Calculated properties

r2SCAN meta-GGA predicts that Ti2RuPt [Cmcm] has a ρλ along the worst axis of 18.1 ×10⁻¹⁶ Ω m².
r2SCAN meta-GGA gives Dy12Re5C15 [P-62m] a ρλ along the worst axis of 54.3 ×10⁻¹⁶ Ω m².
r2SCAN meta-GGA gives Sc3AlO [Cmcm] a ρλ along the worst axis of 56.8 ×10⁻¹⁶ Ω m².
r2SCAN meta-GGA gives Ni3RuPt12 [P4/mmm] a ρλ along the worst axis of 11.4 ×10⁻¹⁶ Ω m² and a spin polarization of the current of 18 %.
r2SCAN meta-GGA predicts that V6ZnGa [Amm2] has a ρλ along the worst axis of 20.7 ×10⁻¹⁶ Ω m².
r2SCAN meta-GGA gives VNiRh2 [R-3m] a ρλ along the worst axis of 14.4 ×10⁻¹⁶ Ω m² and a spin polarization of the current of -7 %.
r2SCAN meta-GGA predicts that ordered Hf0.5Zr1.5Rh [P4mm] has a ρλ along the worst axis of 18.0 ×10⁻¹⁶ Ω m².
r2SCAN meta-GGA gives CaCo2N2 [I4/mcm] a ρλ along the worst axis of 276 ×10⁻¹⁶ Ω m².
r2SCAN+U gives Sr4Ti4O11 [Amm2] a ρλ along the worst axis of 56.8 ×10⁻¹⁶ Ω m² and a spin polarization of the current of 100 %.
r2SCAN meta-GGA gives MgTi3Ir4 [R-3m] a ρλ along the worst axis of 15.0 ×10⁻¹⁶ Ω m² and a spin polarization of the current of 69 %.
r2SCAN meta-GGA predicts that SrCu2SbAs [P4/nmm] has a ρλ along the worst axis of 62.6 ×10⁻¹⁶ Ω m².
r2SCAN meta-GGA predicts that MgCu9Sb2 [R-3m] has a ρλ along the worst axis of 23.0 ×10⁻¹⁶ Ω m².